First-principles data

amorphous GaInTe (atomic ratio Ga:In:Te = 22:5:73)
functional: r2SCAN with HSE06's shift
remark: a learned potential made the glass
refractive index at 1550 nm: 3.970

amorphous Si₂₅.₃Al₁₀.₁Ba₄.₈O₃₈.₃N₂₁.₅
functional: r2SCAN with HSE06's shift
remark: a learned potential made the glass
theoretical Tauc band gap: 5.28 eV
refractive index at 633 nm: 1.752

amorphous Hf₂₂.₁Zr₇.₅Al₂.₄Sc₂O₆₅.₉
functional: r2SCAN with HSE06's shift
remark: a learned potential made the glass
theoretical Tauc band gap: 5.24 eV
refractive index at 633 nm: 2.110

amorphous Hf₁₅.₁Ti₁₂.₇La₆.₅O₆₅.₆
functional: r2SCAN+rVV10
remark: a learned potential made the glass
gravimetric density: 6.728 g/cc
modulus of elasticity in tension: 108 GPa
mean coordination of the cations: 6.16
mean nearest-neighbour bond distance: 2.129 Å
energy of formation: -3.60 eV atom⁻¹

amorphous Sn₂₁.₉In₉.₅Ga₂.₁Si₁.₈O₆₄.₇
functional: r2SCAN with HSE06's shift
remark: a learned potential made the glass
theoretical Tauc band gap: 2.30 eV
refractive index at 633 nm: 2.058

amorphous Hf₂₃.₉Al₁₁.₃O₆₄.₈
functional: r2SCAN+rVV10
remark: a learned potential made the glass
gravimetric density: 7.919 g/cc
modulus of elasticity in tension: 159 GPa
mean coordination of the cations: 5.91
mean nearest-neighbour bond distance: 2.033 Å
energy of formation: -3.59 eV atom⁻¹

amorphous Y₁₅.₉Zr₁₀.₄Ta₈.₃O₆₅.₄
functional: r2SCAN+rVV10
remark: a learned potential made the glass
gravimetric density: 6.058 g/cc
modulus of elasticity in tension: 116 GPa
mean coordination of the cations: 6.41
mean nearest-neighbour bond distance: 2.183 Å
energy of formation: -3.60 eV atom⁻¹

amorphous Ta₁₅.₃Nb₁₁.₃Zr₂.₃O₇₁.₁
functional: r2SCAN with HSE06's shift
remark: a learned potential made the glass
theoretical Tauc band gap: 4.30 eV
refractive index at 633 nm: 2.127

amorphous Si₂₁.₂La₁₁Ca₄.₄O₆₃.₄
functional: r2SCAN+rVV10
remark: a learned potential made the glass
gravimetric density: 3.911 g/cc
modulus of elasticity in tension: 74.2 GPa
mean coordination of the cations: 5.23
mean nearest-neighbour bond distance: 2.098 Å
energy of formation: -3.31 eV atom⁻¹

amorphous Si₂₇.₉Sr₁₁.₉O₄₅.₁N₁₅
functional: DFT-HSE06
remark: a learned potential made the glass
theoretical E_g (with band tails): 4.45 eV

amorphous Zr₂₁.₅Hf₁₆.₉O₃₀.₈N₃₀.₈
functional: DFT-r2SCAN
remark: a learned potential made the glass
static dielectric constant: 28.4

amorphous InTeSe (atomic ratio In:Te:Se = 19:27:54)
functional: r2SCAN with HSE06's shift
remark: a learned potential made the glass
refractive index at 1550 nm: 3.678

amorphous Mg50Si36Sr14 oxide
functional: DFT-HSE06
remark: a learned potential made the glass
theoretical E_g (with band tails): 5.39 eV

amorphous Hf₁₂Zr₈.₆Nb₆.₆Al₆O₆₆.₈
functional: r2SCAN with HSE06's shift
remark: a learned potential made the glass
theoretical Tauc band gap: 4.38 eV
refractive index at 633 nm: 2.116

amorphous GaAsSe (atomic ratio Ga:As:Se = 24:34:42)
functional: DFT-r2SCAN
remark: a learned potential made the glass
static dielectric constant: 13.9

amorphous Hf₂₆.₄Y₆.₆La₁.₇O₆₅.₃
functional: DFT-r2SCAN
remark: a learned potential made the glass
static dielectric constant: 19.3

amorphous Si37La35Hf17Ti11 oxide
functional: r2SCAN with HSE06's shift
remark: a learned potential made the glass
theoretical Tauc band gap: 4.93 eV
refractive index at 633 nm: 1.886

amorphous Ge34As26Te40
functional: DFT-HSE06
remark: a learned potential made the glass
theoretical band gap excluding tail states: 1.33 eV

amorphous Hf67Ti33 oxide
functional: r2SCAN with HSE06's shift
remark: a learned potential made the glass
theoretical Tauc band gap: 4.28 eV
refractive index at 633 nm: 2.188

amorphous Si39C35H16O10 at 2.355 g/cm³
functional: r2SCAN+rVV10
remark: a learned potential made the glass
modulus of elasticity in tension: 164 GPa
mean nearest-neighbour bond distance: 1.874 Å
energy of formation: -0.330 eV atom⁻¹
hydrostatic stress (compression positive): -4.9 GPa

amorphous Sn70Ga30 oxide
functional: r2SCAN+rVV10
remark: a learned potential made the glass
gravimetric density: 6.225 g/cc
modulus of elasticity in tension: 119 GPa
mean coordination of the cations: 5.52
mean nearest-neighbour bond distance: 2.024 Å
energy of formation: -1.80 eV atom⁻¹

amorphous Si76Sc14Mg10 oxide
functional: DFT-r2SCAN
remark: a learned potential made the glass
ΔE_f: -2.996 eV atom⁻¹

amorphous La52Hf26Ta22 oxide
functional: DFT-r2SCAN
remark: a learned potential made the glass
static dielectric constant: 21.3

amorphous GeSbSe (atomic ratio Ge:Sb:Se = 15:10:75)
functional: DFT-r2SCAN
remark: a learned potential made the glass
static dielectric constant: 12.1